DFT results

Q: What does PBEsol ΔSCF on r2SCAN+rVV10 geometries give for a C atom (bonded to 3 H and N; one of 4 alike) of intact adsorbed W(NtBu)2(NMe2)2 on bare Ru(0001) slab (coverage 0.63 × 10¹⁴ cm⁻²) (remark: its lab check passed, but had no case like this; partly dissociated, with a bond stretched by over 18%; at best metastable, as a reacted form is lower)?
A: The C 1s binding energy (referenced to the Fermi level, calibrated to one measured line) is 285.19 eV.

Task: estimate the HSE06 ΔSCF on r2SCAN+rVV10 geometries result for a C atom (in a molecule with no bond to the surface; bonded to 2 H and 2 C; one of 2 alike) of intact adsorbed BuNH2 on α-cristobalite SiO2(101) surface with 2.4 OSi(CH3)3 and 2.4 OH groups per nm² (coverage 0.61 × 10¹⁴ cm⁻²) (remark: its lab check passed, but had no case like this; one of several forms of this termination).
Answer: C 1s binding energy (referenced to the vacuum level of the adsorbate-free surface, calibrated to one measured line) 289.70 eV

Q: What does PBEsol ΔSCF on r2SCAN+rVV10 geometries give for a C atom (bonded to H and 2 N) of intact adsorbed imidazole on hydroxylated anatase TiO2(001) at a terminal OH coverage of 4.7 nm⁻² (coverage 0.78 × 10¹⁴ cm⁻²) (remark: the real surface's full reconstruction is left out)?
A: The C 1s binding energy (referenced to the vacuum level of the adsorbate-free surface, calibrated to one measured line) is 292.14 eV.

Q: What does RPBE ΔSCF on r2SCAN+rVV10 geometries give for a C atom (bonded to 3 H and F) of intact adsorbed CH3F on bare Mo(110) slab (coverage 0.89 × 10¹⁴ cm⁻²) (remark: its lab check passed, but had no case like this)?
A: The C 1s binding energy (referenced to the Fermi level, calibrated to one measured line) is 286.91 eV.

Q: What does HSE06 ΔSCF on r2SCAN+rVV10 geometries give for a C atom (bonded to 2 O) of intact adsorbed CO2 on non-crystalline HfO2 carrying 6.7 fluorine atoms per nm² of surface (coverage 0.84 × 10¹⁴ cm⁻²) (remark: its lab check passed, but had no case like this; one small patch, and a learned potential made the glass; the surface is metastable, as it has a lower form; a bond of the surface opens; less sure, as electrons probably drifted into a level that the hole pulls down)?
A: The C 1s binding energy (referenced to the vacuum level of the adsorbate-free surface, calibrated to one measured line) is 297.54 eV.

Task: estimate the r2SCAN ΔSCF on r2SCAN+rVV10 geometries result for a C atom (bonded to H and 2 C, and to W of the surface; one of 2 alike) of intact adsorbed (benzene)(1,3-cyclohexadiene)ruthenium on bare W(110) slab (coverage 0.88 × 10¹⁴ cm⁻²) (remark: its lab check passed, but had no case like this; partly dissociated, with a bond stretched by over 18%).
Answer: C 1s binding energy (referenced to the Fermi level, calibrated to one measured line) 283.64 eV

Q: What does HSE06 ΔSCF on r2SCAN+rVV10 geometries give for a C atom (in C5H7O2, which has no bond to the surface; bonded to H and 2 C) of reacted acetylacetone (enol) (split into C5H7O2 (with no bond to the surface) and H (on N)) on β-Si3N4(10-10) with 4.5 NH2 and 4.5 NH per nm² (coverage 0.76 per nm²) (remark: its lab check passed, but had no case like this; other products may be lower)?
A: The C 1s binding energy (referenced to the vacuum level of the adsorbate-free surface, calibrated to one measured line) is 288.06 eV.

Q: What does r2SCAN ΔSCF on r2SCAN+rVV10 geometries give for a C atom (in a molecule with no bond to the surface; bonded to H, 2 C and Ru; one of 8 alike) of intact adsorbed Ru(EtCp)2 on hydroxylated alpha-phase Al2O3 (0001) with 15.3 × 10¹⁴ bridging OH groups per cm² (coverage 0.73 × 10¹⁴ cm⁻²) (remark: its lab check passed, but had no case like this)?
A: The C 1s binding energy (referenced to the vacuum level of the adsorbate-free surface, calibrated to one measured line) is 288.88 eV.

Q: What does PBEsol ΔSCF on r2SCAN+rVV10 geometries give for a C atom (bonded to 3 H and C; one of 6 alike) of intact adsorbed Mo(NtBu)2(NMe2)2 on bare Cu(111) slab (coverage 0.67 × 10¹⁴ cm⁻²) (remark: its lab check passed, but had no case like this; the hole is probably overscreened in this small cell; a charge-transfer final state, so the main line may lie higher)?
A: The C 1s binding energy (referenced to the Fermi level, calibrated to one measured line) is 285.19 eV.